| Compound | Symmetry | Method | E<sub>mix</sub> (ref. AcSCl and AcSeCl, both F-43m) [meV per atom] |
|---|---|---|---|
| Ac<sub>2</sub>Cl<sub>2</sub>SSe | P-4m2, no. 115 | SevenNet-l3i5 (machine-learned potential) | 7.051 |